First-principles data

formula, symmetry, system, method, remark, result
wurtzite AlN with Ca on 16.7% of the cation sites and Ti on 16.7% of the cation sites, -, "(0001) film at +1% biaxial strain, one quasi-random Al32Ca8Ti8N48 cell", r2SCAN, the same calculation in r2SCAN+rVV10 missed its lab check, electromechanical coupling kt² 8.8 %
rocksalt magnesia, -, "Ag_Mg, charge state -1, free-carrier scattering neglected, defect concentration 1 × 10²⁰ cm⁻³", PBEsol (partly with r²SCAN force constants) + T-matrix and Boltzmann transport, the same calculation in r2SCAN missed its lab check on dopants that give free carriers; the defect's scattering is probably a little low, lattice thermal conductivity at 300 K (free paths limited by boundaries to 20 nm) 16.9 W/(m K); lattice thermal conductivity at 300 K (free paths limited by boundaries to 100 nm) 25.9 W/(m K); lattice thermal conductivity at 300 K (free paths limited by boundaries to 1000 nm) 33.1 W/(m K)
bare Cu(111), -, "reaction [C5H4N]* + Ru(tmm)(CO)3 → [C5H4N]Ru(tmm)(CO)2* + CO (Ru(tmm)(CO)3 = tricarbonyl(trimethylenemethane)ruthenium) at a full inhibitor layer of pyridine (bound by pyridine → C5H4N* + ½ H2; 4.7 per nm²), 1.48 nm² cell, gas at 10 Pa", transition-state theory on rev-vdW-DF2//r²SCAN+rVV10, "not checked against measurements; from a constrained structure, not a true saddle; with estimated vibrations", Arrhenius activation energy of the reaction from the adsorbed state (250 °C) 3.17 eV; log10 of the rate constant of the reaction from the adsorbed state in s⁻¹ (250 °C) -17.5; log10 of the reaction probability per collision (250 °C) -32.0
gaseous tert-butanethiol (tBuSH), -, "C atom (bonded to 3 C and S), isolated molecule", RPBE ΔSCF on r²SCAN+rVV10 geometries, -, "core-level C 1s binding energy (from the vacuum level, calibrated to one measured line) 291.45 eV; core-level C 1s binding-energy shift (relative to C bonded to 4 H in gaseous CH4) 0.61 eV"
a-InGaZnO₄, -, "O atom (neighbours Ga at 1.85 Å (which has 4 O), Zn at 1.87 Å (3 O), In at 2.27 Å (6 O), In at 2.39 Å (6 O); 3.02 Å from the defect) at an O vacancy (charge 0; the missing O was bonded to 2 Ga and 1 Zn; nearest metals Ga at 1.6 Å, Ga at 1.6 Å, Zn at 2.0 Å, Zn at 3.8 Å and In at 3.8 Å)", HSE06 on r²SCAN geometries, such values missed their lab check; a learned potential made the glass, quadrupole coupling C_Q of ¹⁷O 3.31 MHz; field-gradient asymmetry η 0.35
SiH₃N(CH₃)₂ on the (111) surface of molybdenum, -, -, detailed balance with unit sticking on r²SCAN+rVV10//rev-vdW-DF2, "the same calculation in rev-vdW-DF2 missed its lab check on binding energies; some starts fell apart, so it may be short-lived", log10 of the desorption rate constant in s⁻¹ (200 °C) -9.3; log10 of the desorption rate constant in s⁻¹ (300 °C) -4.5; log10 of the desorption rate constant in s⁻¹ (400 °C) -1.3
4H-carborundum, -, "Cu_Si, 4H structure, hexagonal Si lattice site, charge-neutral, spin moment 3 μB per defect, 1×10²⁰ defects per cm³", HSE06 (partly with r²SCAN force constants) + T-matrix and Boltzmann transport, "the same calculation in r2SCAN missed its lab check; leaves out scattering by the defect's spin or reorientation; from a small supercell, whose images affect the defect strongly", mean phonon-defect scattering rate (2 THz) 0.31 ns⁻¹; mean phonon-defect scattering rate (3 THz) 2.4 ns⁻¹; mean phonon-defect scattering rate (4 THz) 21 ns⁻¹; mean phonon-defect scattering rate (6 THz) 170 ns⁻¹; mean phonon-defect scattering rate (8 THz) 72 ns⁻¹; mean phonon-defect scattering rate (12 THz) 110 ns⁻¹
"AlN in the flat-layer P6_3/mmc-type hexagonal structure (planarity imposed), with Zn on 16.7% and Ta on 8.33% of cation sites", -, "fully relaxed, single Al₃₆Zn₈Ta₄N₄₈ SQS", HSE06 on r²SCAN+rVV10 geometries, not checked against measurements, energy relative to the wurtzite phase 201.5 meV per formula unit
isolated system of one neutral iron atom and one neutral copper atom, -, "zero of energy at infinitely separated atoms, lowest electronic state obtained", scalar-relativistic Hartree-Fock, not checked against measurements, interaction energy (2 Å apart) 1.395 eV
amorphous In-Ga oxide (In:Ga = 3:1), -, "O atom (bonded to 2 In and 1 Ga at 1.78 to 2.11 Å), defect-free, quenched sample 4", r²SCAN with semicore states, such values missed their lab check; a learned potential made the glass, quadrupole coupling C_Q of ¹⁷O 4.81 MHz
clean (0001) facet of Ru, -, "reaction Ru(EtCp)(dmpd) → C14H19Ru* + H* (by C-H scission; Ru(EtCp)(dmpd) = (2,4-dimethylpentadienyl)(ethylcyclopentadienyl)ruthenium) at a full inhibitor layer of bis(dimethylamino)dimethylsilane (bound by SiMe2(NMe2)2 → SiC6H17N2* + ½ H2; 1.9 per nm²), 1.57 nm² periodic slab, gas held at 10 Pa", transition-state theory on rev-vdW-DF2//r²SCAN+rVV10, "not checked against measurements; an unconfirmed saddle; assumes that the H is carried off; the inhibitors move aside, over an unknown barrier; with estimated vibrations", "log10 of the net rate per site in s⁻¹, ignoring competing reactions (150 °C) -5.0; log10 of the net rate per site in s⁻¹, ignoring competing reactions (250 °C) -4.2; log10 of the net rate per site in s⁻¹, ignoring competing reactions (350 °C) -3.7"
rhombohedral perovskite lanthanum aluminum oxide, -, "diffusion of interstitial Cl, path: the lowest for long-range travel, charge +1", r2SCAN, "rough, as the host's stress is far from linear; a rival form or path lies close; depends on the cell's size; not checked against measurements", lowest principal value of the saddle's elastic dipole less the ground state's orientation average (positive if it expands the crystal) -9.2 eV; middle principal value of the saddle's elastic dipole less the ground state's orientation average (positive if it expands the crystal) -5.7 eV; highest principal value of the saddle's elastic dipole less the ground state's orientation average (positive if it expands the crystal) 14.5 eV
gaseous tetramethylethylenediamine (tmeda), -, "N atom (bonded to 3 C; one of 2 alike), isolated molecule", RPBE ΔSCF on r²SCAN+rVV10 geometries, -, "core-level N 1s binding energy (from the vacuum level, calibrated to one measured line) 404.53 eV; core-level N 1s binding-energy shift (relative to N bonded to 3 H in gaseous NH3) -0.99 eV"
SiBrI on the Si-terminated (101̄2) surface of NbSi₂, -, -, r²SCAN+rVV10//rev-vdW-DF2, "the same calculation in rev-vdW-DF2 missed its lab check; some starts fell apart, so it may be short-lived", "formation energy (against HBr(g), SiH4(g), HI(g) and H2(g)) -2.42 eV"
hafnium zirconate, #7, "V_O, polar orthorhombic phase, Hf and Zr in alternate (001) planes, charge -1, spin 1/2, on the O site with 2 Hf and 2 Zr at a mean 2.19 Å, about C1 symmetry, nucleus: Zr with 6 O at 2.10 to 2.42 Å, with the most spin", r²SCAN on HSE06 geometries, "hardly checked against measurements for such a metal; much of the isotropic part may be the PAW potential's error; the isotropic part is numerically unsure by about 3 MHz; the orbital term is left out, and may be large; the isotropic part lacks core polarization; in a test radical the isotropic part was over 25% off the all-electron value", isotropic ⁹¹Zr hyperfine coupling a 26.7 MHz
regular Si-Si bond near the SiO₂/Si(001) interface (model 3), -, "1.6 Å into the Si from interface 1, total charge 0, reaction: Si-Si + H2 → Si-H + H-Si", RPBE, one path at one site in one model; not checked against measurements, reverse barrier 1.42 eV
an extra Al atom in amorphous Sc2O3, -, "charge +3, Fermi level at mid-gap, mean over cells' lowest sites", DD-PBE0 on r²SCAN geometries, not checked against measurements; a learned potential made the glass; the glass settled further in some cells, solution energy (against a free Al atom) -7.99 eV
"SiCl₃I(ads) → SiCl₂I(ads) + Cl(ads) on Si-terminated RhSi(011) (MnP type, axes b < a < c)", -, -, optB88-vdW//rev-vdW-DF2, not checked against measurements, reaction energy (each species adsorbed separately) -1.44 eV
monoclinic hafnium dioxide, #14, "Auᵢ, N↑ − N↓ equivalent to 0 μB at q = +1 and 1 μB at q = 0", r²SCAN + one-dimensional multiphonon theory with HSE06 coupling, "one charge is never the lowest (negative U); from an extrapolated curve; near or past the s-wave limit, so it only shows fast capture; such values missed their lab check badly, and real capture can be far faster", direct multiphonon capture cross-section at 300 K (electron capture at charge +1) 3e-13 cm²
second transition state in the aqueous cleavage of the Si-F bond of Si(OSiH3)2(OH)-F (a cluster model of fluorinated SiO2) by water, -, "3 further explicit waters, in pure water, associative path; at this point: 3 H transfers", ωB97M-V/SMD//B3LYP-D4, -, Si-F Wiberg bond order (bond to the leaving group) 0.45; intrinsic atomic orbital charge on the central Si 1.90 e; intrinsic atomic orbital charge on the leaving F -0.64 e
wurtzite-type AlN with indium substituted on 8.33% of the cation sites, -, "film orientation (0001), -3% biaxial strain, Al₄₄In₄N₄₈ simulation cell, one quasi-random structure", LDA, not checked against measurements, lattice constant a 3.028 Å; lattice constant c 5.096 Å
CH₃OH on the Al-terminated (110) surface of Al₃Ta, -, -, rev-vdW-DF2, -, shortest bond from adsorbate O to surface Al 2.04 Å; longest C-H bond length within the adsorbate 1.10 Å; C-O bond length within the adsorbate 1.46 Å; O-H bond length within the adsorbate 0.99 Å
amorphous In-Zn oxide (In:Zn = 1:5), -, nearest metal to an H on metal at interstitial H (charge -1), HSE06 on r²SCAN geometries, such values missed their lab check; a learned potential made the glass; most sites probably have a lower form, size of the quadrupole coupling C_Q of ⁶⁷Zn (mean over 8 sites where that is Zn) 22.6 MHz; size of the quadrupole coupling C_Q of ⁶⁷Zn (lowest of 8 sites where that is Zn) 8.2 MHz; size of the quadrupole coupling C_Q of ⁶⁷Zn (highest of 8 sites where that is Zn) 31.4 MHz; scatter (1σ) of the size of the quadrupole coupling C_Q of ⁶⁷Zn (over 8 sites where that is Zn) 8.1 MHz
"BF₃ on an unpassivated Si₀.₅Ge₀.₅(100) film surface, buckled dimers, primitive (2×2) reconstruction", -, "coverage 0.82 × 10¹⁴ cm⁻², molecular state", HSE06-D3//r²SCAN+rVV10, "the same calculation in r2SCAN+rVV10 missed its lab check; one random arrangement of the alloy; at best metastable, as a reacted form is lower in r2SCAN+rVV10", adsorption energy (negative if bound) -0.31 eV
gas-phase reaction BF3 + H2S → BF2(SH) + HF, -, -, ωB97M-V//PBE0-D3(BJ), not checked against measurements; the barrier from the reactants' complex may be much higher, "activation enthalpy at 298 K (one step, from separated reactants) 119.6 kJ/mol; Gibbs energy of activation at 298 K and 1 bar (one step, from separated reactants) 162 kJ/mol; Gibbs energy of activation at 500 K and 1 bar (one step, from separated reactants) 191 kJ/mol; Gibbs energy of activation at 700 K and 1 bar (one step, from separated reactants) 219 kJ/mol"
copper dialuminide, #140, "Ti diffusion by exchange with a vacancy, replacing aluminum, with an aluminum-site vacancy as its partner", RPBE on r²SCAN geometries, not checked against measurements; activation energies built on it missed their lab check, migration barrier (within the (110) plane) 1.33 eV; upper bound on the migration barrier (in all three dimensions) 2.36 eV; top of the highest hop in which the guest moves (above the lowest guest-vacancy pair) 1.29 eV
a-Ga₂O₃, -, "O atom (bonded to 3 Ga; 3.73 Å from the defect) at an O vacancy (charge +2; the missing O was bonded to 3 Ga; nearest metals Ga at 1.9 Å, Ga at 2.1 Å, Ga at 2.3 Å, Ga at 3.0 Å and Ga at 3.1 Å)", LAK on r²SCAN geometries, such values missed their lab check; a learned potential made the glass; includes a lasting rearrangement of the glass, quadrupole coupling C_Q of ¹⁷O 4.85 MHz
rutile-type TiO₂ with 1 In and 1 V substituted on the Ti sublattice per 8-formula-unit cell, -, "most stable of the configurations tested, unstressed, P1 space group", r²SCAN+rVV10, not checked against measurements, effective coordination number of V 4.2; largest displacement of V from its ideal site 0.31 Å; mean bond length of In 2.117 Å; shortest bond of In 2.070 Å; effective coordination number of In 5.9; largest displacement of In from its ideal site 0.03 Å
a shorted capacitor of wurtzite GaN (0001) between W(110) electrodes, -, "8 cation planes thick, bcc W strained to fit the film, single domain", LDA on r²SCAN+rVV10 geometries, "the same calculation in r2SCAN+rVV10 missed its lab check; an interface reacted; a band edge is near the Fermi level in r2SCAN+rVV10, so carriers may spill into the film; includes any change in the interface's bonding", change in the electron barrier on polarization switching (pointing away from the electrode minus toward it) -0.96 eV
[Mg(H₂O)₆]²⁺ + F⁻ = [MgF(H₂O)₅]⁺ + H₂O in aqueous solution, -, -, PBE0-D3(BJ)/SMD//B3LYP-D4 with 12 explicit outer waters, the same calculation in ωB97M-V/SMD missed its lab check; the method's mean absolute error on like measurements is 2.2 log units, log10 of the binding constant at 25 °C 2.9
perovskite SrHfO3 with 1 Al for Hf and 1 interstitial H in 8 formula units, -, "lowest arrangement found, stress-free, space group P1, pseudocubic axes a ≤ b ≤ c", r²SCAN+rVV10, not checked against measurements, lattice constant a 4.017 Å; lattice constant b 4.043 Å; lattice constant c 4.079 Å; volume per formula unit 66.25 Å³; mean bond angle at the anions that join octahedra 160.8 degrees; largest deviation of a cell angle from 90° 0.1 degrees
"H₂S on unpassivated, bare Ni(111)", -, "coverage 1.20 × 10¹⁴ cm⁻², molecular state", r²SCAN+rVV10, "this method missed its lab check; at best metastable, as a reacted form is lower in r2SCAN+rVV10", adsorption energy (negative if bound) -0.89 eV